Computed values

Formula & Functional & Closest C(ads)–Ru(surf) contact [Å] & Longest C-C bond length in the adsorbate [Å] \\
\hline
cyclo[C(C(C)(CH3))CHCHC(CH3)CHCH] adsorbed on Ru(0001) & rev-vdW-DF2 & 2.02 & 1.51 \\